Simulation summary

formula	space group	theory	remark	ΔE_mix vs. I4/mmm La6Sn3N2 and I4/mmm Y6Sn3N2 [meV atom⁻¹]
LaY5Sn3N2	Imm2	HSE06	doubtful: it includes the strain energy of another functional's geometry	33.64